Simulation summary

aluminum(II) oxide (Immm); DFT-PBEsol; volume per atom 12.5 A^3/atom
Lu3CuO6 (P-1); r²SCAN+rVV10; formation energy -3.12 eV/atom
H5 Ir1 Sr2 (I4mm); mBEEF; directional harmonic mean hole mass ⟨1/m$_h$*⟩⁻¹ 1.030 mₑ
Bi3 Cd1 N1 (Pm$\bar{3}$m); MACE-MPA-0 (machine-learned potential); frequency of the lowest Γ-point optical mode (negative values denote imaginary frequencies) -275.1 cm-1